Calculated properties

r²SCAN gives monoclinic ordered K0.5Rb0.5BiF4 (#10) a relative permittivity ε_r (electronic contribution, averaged over directions) of 2.566.

r²SCAN predicts that orthorhombic C2PbSi2Sn (#44) (remark: doubtful: it includes the strain energy of another functional's geometry) has a formation enthalpy of 0.20 eV per atom.